DFT results

rhombohedral CdHg3ZnTe5 (space group R3m, rhombohedral), Se at the Te position (site 4 of 5), 1 in 20 / DFT-HSE06 / energy of substitution -0.1 eV
orthorhombic La2MnRh3Sb4 (space group C222, orthorhombic) / DFT-r2SCAN / N(E) within ~0.4 eV of E_F 0.455 states/eV per atom / spin polarisation near the Fermi level -2.25 % / maximum site-projected spin moment 4.074 Bohr magnetons
monoclinic Cs2SrZn2S4 (space group C2/m, monoclinic), (010) face, 8.1 Å film / optB88-vdW / ionization potential 4.4 eV
monoclinic W4MoS7Se3 (space group Cm, monoclinic) / rVV10 / hole effective mass m_h* harmonically averaged over directions 0.769 m_0
Cd4HgSeTe4 (space group Cm) / Stillinger-Weber (force field) / minimum optical phonon frequency ω_min at the Γ point (imaginary modes negative) 28.30 cm^-1
monoclinic Sn2PtS6 (space group C2/m, monoclinic), 2D sheet, 2 layers / optB88-vdW / computed band gap E_g 1.5 eV
Cd5HgS3Te2Se (space group Cm) / DFT-PBEsol (remark: doubtful: the gap is so narrow that the bands may be inverted) / hole effective mass m_h* harmonically averaged over directions 0.126 m_0
rhombohedral MoPt15N32 (space group R-3, rhombohedral) / DFT-r2SCAN (remark: doubtful: the moment doesn't fit the electron count, so bands are partly filled on this k-mesh) / computed widest gap in the density of states around E_F 0.591 eV / computed HOMO-LUMO energy gap ΔE_HL 0.000 eV
orthorhombic Ta4Pd (space group Fmmm, orthorhombic), (010) face, 4.5 Å film / r2SCAN+SOC (remark: doubtful: it includes the strain energy of another functional's geometry) / γ_surf 2.4 J m⁻²
monoclinic In2Ge2O7, Mo at the In position, 1 in 6 / DFT-r2SCAN / computed widest gap in the density of states around E_F 2.504 eV / computed HOMO-LUMO energy gap ΔE_HL 0.163 eV [experimental value: undoped In2Ge2O7 (C2/m): band gap = 4.43 eV]
trigonal K3DyV2O8 (space group P-3m1, trigonal) / TASK (remark: not the ground state) / maximum site-projected spin moment 4.793 Bohr magnetons
tetragonal MgSc4Ag5 (space group P4/mmm, tetragonal) / vdW-DF3-opt2 (remark: doubtful: it includes the strain energy of another functional's geometry) / ΔE_f -0.3 eV per atom
cubic Cu5Sn (space group F-43m, cubic), neutral missing Cu atom (16-fold site), 24-atom cell / r2SCAN+D3(BJ)-ATM / N(E) within ~0.4 eV of E_F 0.389 states/eV per atom
beta-Ti3Au / OFR2 / N(E) within ~0.4 eV of E_F 1.071 states/eV per atom
TlCuS (space group P4/nmm), sheet, 1 layer / rVV10 / ionization potential 3.4 eV
Pb4CdS3Te2 (space group C2/m) / DFT-HSE06 / computed band gap E_g 1.1 eV
LaPt, (110) film, about 13 Å thick, with Sc for the outermost La / BLYP / N(E) within ~0.2 eV of E_F 0.627 states/eV per atom
tetragonal Ca2Pt7ZnP3 (space group I-4m2, tetragonal), neutral missing P atom (4-fold site), 26-atom cell / r2SCAN+SOC / N(E) within ~0.4 eV of E_F 0.319 states/eV per atom
La2PbSnO6 (space group R3), N substituting for O (3-fold site), 1 in 24 / DFT-r2SCAN / net spin magnetisation per cell 1 Bohr magnetons / maximum site-projected spin moment 0.335 Bohr magnetons
Sr2VN3 (space group C2/c), (001) surface, 6.1 Å film / DFT-PBEsol / γ_surf 1.0 J m⁻²
monoclinic Sc3MoN4 (space group P2/c, monoclinic), neutral missing Mo atom, 32-atom cell, from the pure elements / DFT (LDA) (remark: doubtful: it includes the strain energy of another functional's geometry) / ΔE_f 4.0 eV
Sc5Ga2Si (space group Fmmm) / DFT-r2SCAN / N(E) within ~0.4 eV of E_F 0.995 states/eV per atom
ScAu2Si (space group Cmcm), (110) surface, 11.1 Å film / DFT-PBEsol / computed band gap E_g 0.0 eV
orthorhombic KTl2Br3 (space group Immm, orthorhombic) / PET-OMat-S (machine-learned potential) / volume per atom 39 Å³/atom
rhombohedral Sc4Pt2PdAg (space group R-3m, rhombohedral), neutral Sc antisite on the Ag site, 32-atom cell / DFT-PBEsol / N(E) within ~0.4 eV of E_F 0.881 states/eV per atom
Bi2S3 (space group R-3c), (0001) surface, 9.3 Å film / DFT-r2SCAN / γ_surf 0.3 J m⁻²
rhombohedral CdAl4P4Se (space group R3m, rhombohedral), neutral missing Al atom (site 4 of 4), 40-atom cell / DFT-r2SCAN / net spin magnetisation per cell 1 Bohr magnetons / maximum site-projected spin moment 0.168 Bohr magnetons
orthorhombic Fr2Pd3Te4 (space group Fmmm, orthorhombic), Ba at the Fr position, 1 in 8 / DFT-r2SCAN / lattice parameter a 6.929 Å / lattice parameter b 11.90 Å / lattice constant c 15.26 Å / doped-site bond distance d_avg, averaged over the 17 nearest neighbours 4.103 Å / volume change per atom -1.529 %
rhombohedral BaPdAg2In4 (space group R-3m, rhombohedral), (10-10) face, 4.0 Å film / DFT-PBEsol / γ_surf 0.8 J m⁻²
tetragonal HfPd4Au4 (space group I4/mmm, tetragonal) / PET-MAD-S 1.6 (machine-learned potential) / bulk modulus B_0 136 GPa
cubic RuO2 (space group Pa-3, cubic), Pd at the Ru position, 1 in 8 / DFT-r2SCAN / lattice parameter a 4.849 Å / doped-site bond distance d_avg, averaged over the 6 nearest neighbours 2.057 Å / volume change per atom 0.651 %
orthorhombic Ag2BiSbSe4 (space group Imma, orthorhombic), Te at the Se position (next to 3 Ag, 1 Bi and 2 Sb), 1 in 16 / DFT-PBEsol / energy of substitution 0.3 eV